MS0 run on Ga3 In2 P3 Se2 Te1 (Pmm2) finished: enthalpy of mixing ΔH_mix from the Pmm2 end members In₂Ga₃P₃Se₃ and In₂Ga₃P₃Te₃ = -7.621 meV atom⁻¹
GGA-PBEsol run on In1 Nb1 Rh2 Ta1 (Cmcm) finished: ΔE_f = -0.38 eV per atom